Calculations on infinite-layer CuO2Sr (space group P4/mmm) with LDA yield an electronic DOS in a window of about ±0.2 eV centered on the Fermi energy of 0.171 states/eV per atom and a mean magnitude of the group velocity on the Fermi surface of 6.935 10⁵ m/s.
With optB88-vdW, we obtain for α-ZrSi (space group Pnma) (-1.5% biaxial strain in the (010) plane) an electronic DOS in a window of about ±0.2 eV centered on the Fermi energy of 0.254 states/eV per atom.
With PBE+D3(BJ), we obtain for trigonal TiBr2 (titanium dibromide) (space group P-3m1) an electronic DOS in a window of about ±0.2 eV centered on the Fermi energy of 0.786 states/eV per atom, a mean magnitude of the group velocity on the Fermi surface of 2.639 10⁵ m/s, a spin polarization ratio near the Fermi energy of 16.34 % and a largest on-site spin moment of 0.149 μ_B.
With PBE, we obtain for orthorhombic In2PtSr (space group Cmcm) (shear strain of +1.5% between the [001] and [100] directions) an electronic DOS in a window of about ±0.2 eV centered on the Fermi energy of 0.440 states/eV per atom, a strain-induced change in total energy of 0.877 meV atom⁻¹ and a τ_shear of 0.740 GPa.